asymmetric 85° boundary between (1 -1 0 1)- and (-5 6 -1 -7)-terminated grains of hcp Ru by r2SCAN meta-GGA => area-normalised excess volume 0.22 Å, shortest Ru-Ru contact 2.41 Å
Si(110), with one H on each top Si atom, removal of one surface atom as SiH(g), 1.25 nm² cell by rev-vdW-DF2//r2SCAN+rVV10 (remark: not checked against measurements; an upper bound) => lowest-energy removal cost among the sites examined, any ligands taken off the surface 5.85 eV